Task: estimate the r2SCAN on HSE06 geometries result for $\mathrm{Pt_{i}}$ in wurtzite gallium nitride [No. 186] (q = +3, S = 1/2, approximately C1 symmetry) (remark: this charge is never the stable one).
Answer: integrated spin density summed over all Ga sites 0.04 electrons, integrated spin density summed over all N sites 0.51 electrons and integrated spin density summed over all Pt sites 0.45 electrons

Q: What does DD-PBE0 on HSE06 geometries give for $\mathrm{W_{Ga}}$ in IGZO [No. 10] (Ga/Zn row ordering, q = +2, S = 1/2, near-Cs symmetry) (remark: sensitive to the k-mesh)?
A: The integrated spin density summed over all Ga sites is 0.02 electrons, the integrated spin density summed over all In sites is 0.01 electrons, the integrated spin density summed over all O sites is 0.25 electrons, the integrated spin density summed over all W sites is 0.72 electrons and the integrated spin density summed over all Zn sites is 0.00 electrons.